Simulation summary

crystal & space group & method & remark & excess enthalpy over a mechanical mixture of F-43m MgYCu$_4$ and F-43m MgYCo$_4$ [meV/atom] \\
\hline
MgYCo2Cu2 & Imm2 & WC & doubtful: it includes the strain energy of another functional's geometry & 32.11 \\